{"compound": "3R-MoSe2", "space_group": "#160", "system": "isolated sheet, 2L", "method": "PBE+D2", "IP [eV]": 5.08}
{"compound": "Sn4As3", "space_group": "#166", "system": "In_Sn center (3-fold site), substituted fraction x = 1/16", "method": "PBE", "remark": "doubtful: the average over energy may be far from the value at the Fermi level itself, and can even change the other way", "density of states within about 0.4 eV of the Fermi energy [states/eV per atom]": 0.369}
{"compound": "beta-Si3N4(0001) slab", "system": "t_film = 4.4 Å", "measured": "Si3N4 (phase not stated): mean surface energy 1.8 J/m² (powder, clean, not oxidised)", "method": "PBE", "γ_surf [J/m2]": 2.83}
{"compound": "Sr2PtAgAs2", "space_group": "#187", "method": "PET-OMat-S (machine-learned potential)", "remark": "without LO-TO splitting", "maximum zone-center phonon frequency (no LO-TO splitting) [cm⁻¹]": 192}